Simulation summary

| compound | space group | system | theory | remark | result | measured |
|---|---|---|---|---|---|---|
| tetragonal Zr8C4O | No. 115 | - | MVS | - | density of states within about 0.4 eV of the Fermi level 0.449 states/eV per atom | - |
| orthorhombic Ti2Al3Pt3 | No. 59 | - | r²SCAN+D3(BJ) | - | density of states within about 0.4 eV of the Fermi level 0.609 states/eV per atom | - |
| cubic RhAg7 | No. 225 | neutral silver-on-rhodium antisite, supercell of 32 atoms | HISS | - | density of states within about 0.4 eV of the Fermi level 0.229 states/eV per atom | - |
| RhPd4Pt4 | Cm | - | v2-sregTM | - | density of states within about 0.4 eV of the Fermi level 1.643 states/eV per atom | - |
| cubic Sr2TiCrO6 | No. 225 | neutral titanium vacancy, supercell of 40 atoms | r2SCAN | - | density of states within about 0.4 eV of the Fermi level 0.138 states/eV per atom; spin polarisation near the Fermi level 99.61 %; net spin moment of the cell 4.001 μB; largest spin moment on one atom 1.779 μB | - |
| Ti6MnIn2 | P-62m | - | PBEsol | - | density of states within about 0.4 eV of the Fermi level 1.139 states/eV per atom | - |
| tetragonal PtAg3 | No. 139 | substitutional copper on the silver site (site 1 of 2), 1 out of 24 | PBEsol | - | density of states within about 0.4 eV of the Fermi level 0.297 states/eV per atom | - |
| Ti2GaN MAX phase | - | substitutional silver on the titanium site, 1 out of 16 | r2SCAN | - | density of states within about 0.4 eV of the Fermi level 0.389 states/eV per atom | - |
| triclinic Hf2TiPd2Ni2Sb4 | No. 1 | substitutional silver on the nickel site (site 1 of 2), 1 out of 6 | HISS | - | density of states within about 0.4 eV of the Fermi level 0.230 states/eV per atom | - |
| WSi2C3 | P3m1 | N substituting for C (next to 4 Si), 1 in 12 | r2SCAN | - | density of states within about 0.4 eV of the Fermi level 0.339 states/eV per atom | - |
| rhombohedral SrMg2Rh | No. 160 | substitutional cadmium on the magnesium site (site 1 of 2), 1 out of 16 | LDA | - | density of states within about 0.4 eV of the Fermi level 0.499 states/eV per atom | - |
| hexagonal CeNiAs | No. 187 | - | r2SCAN | - | density of states within about 0.4 eV of the Fermi level 1.250 states/eV per atom; spin polarisation near the Fermi level 73.30 %; largest spin moment on one atom 0.881 μB | - |
| rhombohedral La3ScO | No. 166 | substitutional sulfur on the oxygen site, 1 out of 7 | r2SCAN | - | density of states within about 0.4 eV of the Fermi level 1.014 states/eV per atom | - |
| tetragonal TiNbMo2Al12 | No. 139 | neutral aluminum vacancy (next to 8 Al and 4 Mo), supercell of 32 atoms | OFR2 | - | density of states within about 0.4 eV of the Fermi level 0.248 states/eV per atom | - |
| monoclinic Ca2FeIrO6 | No. 12 | substitutional tin on the iridium site, 1 out of 4 | r2SCAN | not the ground state; doubtful | density of states within about 0.4 eV of the Fermi level 0.209 states/eV per atom; spin polarisation near the Fermi level 83.70 %; net spin moment of the cell 13 μB; largest spin moment on one atom 3.915 μB | - |
| monoclinic Ti3VSi8 | No. 5 | substitutional aluminum on the silicon site (site 5 of 6), 1 out of 24 | rev-vdW-DF2 | - | density of states within about 0.4 eV of the Fermi level 0.355 states/eV per atom | - |
| orthorhombic Sr2AuAg3Al4 | No. 21 | substitutional tin on the aluminum site (site 2 of 3), 1 out of 12 | HSE06 | - | density of states within about 0.4 eV of the Fermi level 0.374 states/eV per atom | - |
| monoclinic In6Se3S2 | No. 12 | - | HSE06 | - | density of states within about 0.4 eV of the Fermi level 0.175 states/eV per atom | - |
| trigonal ordered Ta0.25Nb1.75N | No. 156 | neutral niobium-on-tantalum antisite, supercell of 48 atoms | HISS | - | density of states within about 0.4 eV of the Fermi level 0.336 states/eV per atom | - |
| tetragonal ZrIr2In | No. 139 | substitutional tin on the indium site, 1 out of 8 | BLYP | - | density of states within about 0.4 eV of the Fermi level 0.279 states/eV per atom | - |
| hexagonal NiFe | No. 194 | substitutional manganese on the nickel site, 1 out of 18 | PBEsol | - | density of states within about 0.4 eV of the Fermi level 1.230 states/eV per atom; spin polarisation near the Fermi level -18.28 %; largest spin moment on one atom 2.458 μB | - |
| Heusler MnCo2Ge | - | - | WC | - | density of states within about 0.4 eV of the Fermi level 0.405 states/eV per atom; spin polarisation near the Fermi level 61.77 %; largest spin moment on one atom 2.915 μB | ordered moment 3.61 μB (for Mn, spin moment, neutron scattering) |
| tetragonal LaCo2BP | No. 107 | substitutional yttrium on the lanthanum site, 1 out of 5 | MS-B86bl | - | density of states within about 0.4 eV of the Fermi level 0.530 states/eV per atom | - |
| tetragonal Pt3Ni4Al7 | No. 123 | substitutional gallium on the aluminum site (site 4 of 4), 7.14% Ga doping | r²SCAN+rVV10 | - | density of states within about 0.4 eV of the Fermi level 0.378 states/eV per atom | - |
| SnSi6CGe6 | P1 | - | GFN1-xTB (tight binding) | - | density of states within about 0.4 eV of the Fermi level 0.097 states/eV per atom | - |
| rhombohedral CoCuAl3 | No. 160 | neutral aluminum vacancy (next to 9 Al and 3 Cu), supercell of 35 atoms | HSE03 | - | density of states within about 0.4 eV of the Fermi level 0.331 states/eV per atom; spin polarisation near the Fermi level -8.84 %; net spin moment of the cell 12.91 μB; largest spin moment on one atom 1.894 μB | - |
| trigonal Mg3RuZn8 | No. 156 | substitutional copper on the magnesium site (next to 1 Mg, 3 Ru and 12 Zn), 1 out of 9 | PBEsol | - | density of states within about 0.4 eV of the Fermi level 0.249 states/eV per atom | - |
| SrY3Zn4 | P4/mmm | neutral Sr-on-Y antisite (site 1 of 3), 32-atom cell | HSE03 | - | density of states within about 0.4 eV of the Fermi level 0.636 states/eV per atom | - |
| RhPdCu6 | P4/mmm | - | WC | - | density of states within about 0.4 eV of the Fermi level 0.667 states/eV per atom | - |
| monoclinic Sc6Sb2As3Te | No. 12 | neutral interstitial scandium, supercell of 36 atoms | HSE06 | - | density of states within about 0.4 eV of the Fermi level 0.335 states/eV per atom | - |
| tetragonal HfZr2Pd | No. 123 | neutral interstitial hafnium, supercell of 32 atoms | HSE06 | - | density of states within about 0.4 eV of the Fermi level 0.752 states/eV per atom | - |
| cubic HfFe5 | No. 216 | neutral hafnium vacancy, supercell of 24 atoms | HSE06 | - | density of states within about 0.4 eV of the Fermi level 0.410 states/eV per atom; spin polarisation near the Fermi level -42.17 %; net spin moment of the cell 51.49 μB; largest spin moment on one atom 3.226 μB | - |